{"formula": "C8H14O4", "sg": "P1", "case": "+1% biaxial (010) strain at constant perpendicular cell length", "xc": "HSE06+D3(BJ)", "calculated bandgap [eV]": 6.81}
{"formula": "CsRbCdNiF6", "sg": "F-43m", "case": "antiferromagnetic order between adjacent (111) planes", "xc": "GW (G0W0@r2SCAN)", "calculated bandgap [eV]": 5.83}
{"formula": "magnesium mercury sulfide (MgHg2S3)", "sg": "Cc", "xc": "HSE06", "calculated bandgap [eV]": 1.59}
{"formula": "CuAl3As2S2", "sg": "P-4m2", "case": "at the lattice parameters of CuAl3As2Se2", "xc": "r2SCAN", "calculated bandgap [eV]": 1.24}
{"formula": "Pb2SiC", "sg": "R3m", "xc": "HISS", "calculated bandgap [eV]": 0.00}
{"formula": "Zn3SeTe2", "sg": "C222", "case": "biaxially strained by +0.75% in the (001) plane", "xc": "PBE0", "calculated bandgap [eV]": 1.68}
{"formula": "CaPd4O8", "sg": "R-3m", "case": "+3% biaxial strain in the (0001) plane, other dimensions held", "xc": "PBEsol", "calculated bandgap [eV]": 0.00}
{"formula": "calcium nickel fluoride (CaNiF6)", "sg": "R-3", "case": "biaxially strained by +3.6% in the (11-20) plane", "xc": "PBEsol+U", "calculated bandgap [eV]": 1.92}
{"formula": "Co3Ir2Si5", "sg": "C2/m", "xc": "HSE06", "calculated bandgap [eV]": 0.00}
{"formula": "Mn-Co compound Mn4Co5", "sg": "I4/mmm", "case": "+1.2% [100] uniaxial strain", "xc": "HSE06", "calculated bandgap [eV]": 0.00}
{"formula": "titanium aluminum oxide (TiAlO3)", "sg": "R-3", "case": "+1.5% biaxial (0001) strain at constant perpendicular cell length", "xc": "PBEsol", "calculated bandgap [eV]": 0.00}
{"formula": "Pb5GeO8", "sg": "P-1", "case": "biaxially strained by +2% in the (001) plane", "xc": "rev-vdW-DF2", "calculated bandgap [eV]": 1.95}